{"formula": "InRhRuTi", "sg": "F-43m, no. 216", "case": "(110)-oriented surface, 6.6 Å thin film", "xc": "N12", "vacuum work function [eV]": 4.0}
{"formula": "V2CrCo", "sg": "P4/mmm", "case": "(110) surface, 4.1 Å film", "xc": "DFT-r2SCAN", "remark": "doubtful", "vacuum work function [eV]": 4.4}
{"formula": "Sn6Co4Y", "sg": "I-42m, no. 121", "case": "(001)-oriented surface, 9.3 Å thin film", "xc": "DFT-PBEsol", "vacuum work function [eV]": 4.6}
{"formula": "Pd3Pt3Mo", "case": "(0001) surface slab, approximately 9 Å thick, indexed in the ordered unit cell, with Cu on the outermost Pd sites", "xc": "DFT-HSE06", "vacuum work function [eV]": 4.9}
{"formula": "Ti3Bi", "sg": "I4/mcm", "case": "(100) surface, 10.7 Å film", "xc": "DFT (LDA)", "vacuum work function [eV]": 3.8}
{"formula": "IrRhAl4", "case": "(010) film, about 7 Å thick (on the ordered crystal's own axes), with Ni for the outermost Al", "xc": "DFT-r2SCAN", "remark": "doubtful", "vacuum work function [eV]": 4.6}
{"formula": "AuCuZn2", "sg": "Pmmn", "case": "(100) surface, 8.8 Å film", "xc": "DFT-PBEsol", "vacuum work function [eV]": 4.8}
{"formula": "WVAsP", "sg": "Pmn2_1, no. 31", "case": "(010)-oriented surface, 5.7 Å thin film", "xc": "DFT-HSE06", "vacuum work function [eV]": 5.0}
{"formula": "FeNi", "sg": "P4/nmm, no. 129", "case": "(100)-oriented surface, 3.7 Å thin film", "xc": "DFT-PBEsol", "vacuum work function [eV]": 4.4}
{"formula": "Hf2VS4Te2", "case": "P substituting for S (next to 1 Hf and 2 V) in a sheet, 1 in 12", "xc": "DFT-r2SCAN", "vacuum work function [eV]": 5.7}
{"formula": "Sn2CuCo", "sg": "P-3m1, no. 164", "case": "(10-10)-oriented surface, 6.9 Å thin film", "xc": "DFT-PBEsol", "vacuum work function [eV]": 4.3}
{"formula": "Al2Ti", "sg": "Pmmn, no. 59", "case": "(001)-oriented surface, 8.4 Å thin film", "xc": "DFT (LDA)", "vacuum work function [eV]": 4.5}